Calculated properties

With r²SCAN+U, we obtain for NaAg2PuCl6 (No. 148) an average Bader volume of Na of 9.2 Å³, an average Bader volume of Ag of 20.3 Å³, an average Bader volume of Pu of 20.6 Å³ and an average Bader volume of Cl of 31.9 Å³.
With r²SCAN, we obtain for ilmenite-type LiNbO3 an average Bader volume of Li of 3.3 Å³, an average Bader volume of Nb of 9.2 Å³ and an average Bader volume of O of 14.4 Å³.
Calculations on Ba3Sr3Mo2N8 (No. 19) with r²SCAN yield an average Bader volume of Ba of 26.7 Å³, an average Bader volume of Sr of 18.4 Å³, an average Bader volume of Mo of 11.8 Å³ and an average Bader volume of N of 19.5 Å³.
Calculations on TiFeSi (No. 189) with r²SCAN yield an average Bader volume of Ti of 9.7 Å³, an average Bader volume of Fe of 13.3 Å³ and an average Bader volume of Si of 16.5 Å³.
With r²SCAN, we obtain for Ca2Au9Zn3 (C222) an average Bader volume of Ca of 12.9 Å³, an average Bader volume of Au of 21.9 Å³ and an average Bader volume of Zn of 12.4 Å³.
Calculations on Ca3Bi2O7 (Cmc21) with r²SCAN yield an average Bader volume of Ca of 12.5 Å³, an average Bader volume of Bi of 15.1 Å³ and an average Bader volume of O of 15.6 Å³.
Calculations on C6H8Cl4N4Pd (No. 14) with r²SCAN+rVV10 yield an average Bader volume of Pd of 20.6 Å³, an average Bader volume of C of 9.6 Å³, an average Bader volume of N of 12.1 Å³, an average Bader volume of H of 3.7 Å³ and an average Bader volume of Cl of 29.0 Å³.
Calculations on C16H14O6 (No. 2) with r²SCAN+rVV10 yield an average Bader volume of C of 8.9 Å³, an average Bader volume of H of 5.7 Å³ and an average Bader volume of O of 15.1 Å³.
Calculations on Mg8Pt2Ge (No. 12) with r²SCAN yield an average Bader volume of Mg of 7.4 Å³, an average Bader volume of Pt of 52.5 Å³ and an average Bader volume of Ge of 46.9 Å³.
With r²SCAN, we obtain for GdAu (No. 63) an average Bader volume of Gd of 18.6 Å³ and an average Bader volume of Au of 30.4 Å³.
Calculations on Pt2Cu (No. 62) with r²SCAN yield an average Bader volume of Pt of 16.0 Å³ and an average Bader volume of Cu of 10.7 Å³.
Calculations on ZrAu2Zn8 (No. 71) with r²SCAN yield an average Bader volume of Zr of 14.4 Å³, an average Bader volume of Au of 22.3 Å³ and an average Bader volume of Zn of 14.8 Å³.